First-principles data

Ge2Si in #141, (101) surface plane, 3.9 Å thick hydrogen-passivated film by DFT (LDA) → valence band maximum below the vacuum level 5.04 eV
ordered In0.6Ga0.4Te in #12, neutral Te_Ga, simulation box of 30 atoms by DFT-r2SCAN → mean outward NN displacement Δr around the defect 0.129 Å, largest displacement of a host atom 0.230 Å